First-principles data

| formula | symmetry | case | method | calculated band gap [eV] |
|---|---|---|---|---|
| Pb$_3$S$_8$Sn$_3$Zn$_2$ | Cm | - | r2SCAN | 0.9 |
| MgHg4STe4 | Imm2 | - | PBEsol | 0.0 |
| ordered Cs$_2$Sr$_{0.5}$Ca$_{0.5}$MgBi$_2$ | I$\bar{4}$2m | - | HSEsol | 1.1 |
| Br$_6$CaInPbTl | R3 | - | DSH | 4.6 |
| AlAuS$_2$ (110) surface | P2/c | d$_{slab}$ = 9.4 Å | HISS | 2.0 |
| AsAuSn | - | (11$\bar{2}$0) slab, with a thickness of about 8 Å, orientation given in the ordered crystal's own axes | HSE06 | 0.0 |
| AlCuGa$_2$Sr (100) surface | I$\bar{4}$m2 | d$_{slab}$ = 10.5 Å | WC | 0.0 |
| NbRu$_5$Ti$_4$ | P4/mmm | - | BLYP | 0.0 |
| Ni2Cu3In5 | Cm | - | HISS | 0.0 |
| Al$_3$GaLa (100) surface | I4mm | d$_{slab}$ = 4.3 Å | r2SCAN+rVV10+SOC | 0.0 |
| CoPt$_8$ (100) surface | I4/mmm | d$_{slab}$ = 8.2 Å | HSE06 | 0.0 |
| AgH$_4$K$_2$Tl | Imm2 | - | M05 | 2.9 |
| BaEuO$_5$Ti$_2$ | I4mm | - | HSE06 | 0.0 |
| Al$_3$CoNi$_3$ (100) surface | Imm2 | d$_{slab}$ = 6.6 Å | rMS-RPBEl | 0.0 |
| AuGa$_2$KTe$_4$ | I$\bar{4}$ | - | WC | 0.0 |
| NiRh$_3$ (110) surface | Pmmm | d$_{slab}$ = 8.6 Å | HSEsol | 0.0 |